Computed values

DFT-HSE06 predicts that SrCaMnTiO6 in Pma2 has a calculated band gap of 2.04 eV.